compound, system, functional, remark, O 1s core-level shift (CLS) from the mean O binding energy in the pristine film [eV]
amorphous InGaZnO₄ with a low mass density of 4.75 g cm⁻³, "O atom (neighbours Ga at 1.80 Å (which has 3 O), Ga at 1.86 Å (4 O), Zn at 2.01 Å (4 O); 2.18 Å from the defect) at an O vacancy (charge +2; the missing O was bonded to 1 In, 1 Ga and 1 Zn; nearest metals Zn at 1.9 Å, In at 2.2 Å, Ga at 2.5 Å, Ga at 3.2 Å and Ga at 3.3 Å)", HSE06 ΔSCF on r2SCAN geometries, "not checked against measurements; a learned potential made the glass; without the cell's charged background, about 0.2 eV higher per unit of positive charge", 1.08